First-principles data

DFT-r2SCAN gives rhombohedral Zr2CSe in R3m, rhombohedral a G of 113 GPa, an E of 273 GPa, a Poisson's ratio of 0.21, a volumetric mass density of 6.89 g/cm^3, a B of 160 GPa and an AU of 0.04.